{"compound": "lithium niobium tungsten oxide Li₅Nb₅WO₁₈", "space_group": "P1, No. 1", "system": "gap: HSE06, wavelength: 546, thickness: 500", "method": "an independent-particle absorption spectrum (r2SCAN, shifted to HSE06's gap)", "theoretical absorption onset offset E_onset − Eg [eV]": 0.01, "refractive index n (λ = 546 nm)": 2.11, "birefringence at 546 nm": 0.274}